Simulation summary

HSE06@PBE predicts that CaBaS2(11-20) in R-3m, no. 166 (6.3 Å thick layer) has a calculated lowest direct band-gap energy E_dir of 2.509 eV.
AM05 predicts that Mo2Pt4NiSi5 in Pm, no. 6 has an electronic density of states near the Fermi level (within about 0.4 eV) of 0.466 states/eV per atom.
PBEsol gives MgCdZn2O4 in Pm, no. 6 a ΔH_f of -1.66 eV per atom.
HSE06 predicts that a neutral missing W atom in lead(II) tungstate (PbWO4) in C2/c, no. 15 (24-atom simulation cell) has a calculated E_gap (HOMO-LUMO) of 1.496 eV.
rev-vdW-DF2 gives a neutral Mo interstitial in W3MoS4Te4 in P3m1, no. 156 (36-atom simulation cell) a total spin moment m_s of the cell of 0.001 Bohr magnetons and a maximum local spin moment of 0.000 Bohr magnetons.
PBE predicts that YAgTe2(100) in P-421m, no. 113 (17.3 Å thick layer) has an EA of 4.55 eV.
PBEsol gives Ga2AlNAs2(100) in Imm2, no. 44 (3.7 Å thick layer) a mean distance to the closest neighbouring atom of 2.133 Å, a z_max − z_min of the slab's atomic positions of 4.363 Å and a closest atom–atom distance of 1.801 Å.
LDA predicts that an atomically thin sheet of Mo2S2SeTe in Cm, no. 8 (2L) (remark: doubtful) has an EA of 3.76 eV.
LDA gives an atomically thin sheet of MoSn2S6 in R-3, no. 148 (2L) (remark: doubtful: the cells may differ in a second way, such as a distortion that only some of them made, so their differences needn't come from the stated change) a work function Φ of 5.98 eV.
PBEsol gives a neutral Li interstitial in CsRbZrCl6 in F-43m (36-atom cell, from the pure elements) (remark: doubtful: it includes the strain energy of another functional's geometry) a formation energy of -0.43 eV.
LDA predicts that a Cl substitutional on Se (site 2 of 4) in Nb2WMoSe8 in Pmm2, no. 25 (1 out of 16) has an electronic density of states near the Fermi level (within about 0.4 eV) of 0.316 states/eV per atom.
MACE-MPA-0+D3(BJ) (machine-learned potential) predicts that GaAl4P5 in Imm2, no. 44 has a bulk modulus B of 98 GPa.